## β-Si3N4(0001) surface terminated with 6.0 OH nm⁻² and 6.0 NH nm⁻², reaction N-H* + Hf(NMe2)4 → N-Hf(NMe2)3* + HNMe2 (Hf(NMe2)4 = tetrakis(dimethylamido)hafnium) at a full inhibitor layer of bis(dimethylamino)dimethylsilane (bound by SiMe2(NMe2)2 + H* → SiC4H12N* + C2H7N; 2.0 per nm²), less one molecule per cell,, slab cell with a surface area of 1.50 nm²
r2SCAN+rVV10 results
remark: an unconfirmed saddle; other bonds change too; the slab has a lower form
min of the two reacting H-N distances at the TS: 1.25 angstrom
d_long(H-N) of the reacting pairs at the TS: 1.41 angstrom
min of the two reacting Hf-N distances at the TS: 2.17 angstrom
d_long(Hf-N) of the reacting pairs at the TS: 3.39 angstrom